Computed values

* Al [Fm-3m], cleavage along a (111) plane doped with Ni at Al sites, Ni areal density 3.63 nm⁻², i.e. 1 per 4 in-plane primitive cells, uncharged cell, interlayer spacing 2.30 Å at the cut: PBEsol on rescaled r²SCAN geometries (remark: not checked against measurements) rigid ΔW_sep per Ni atom (doped minus pure crystal) 0.50 eV, σ_max of the rigid traction–separation curve (estimated at the r²SCAN peak position) 14.7 GPa, estimated change in peak cohesive stress (σ_max − σ_max,pure)/σ_max,pure at the r2SCAN peak-traction opening 20.9 %